Q: What does r2SCAN meta-GGA give for a (110)-oriented surface of LaIn3 in Pm-3m?
A: The γ_surf is 0.86 J/m^2.

Task: estimate the r²SCAN+D4 result for a (111)-oriented surface of BiBr3 in C2/m.
Answer: γ_surf 0.17 J/m^2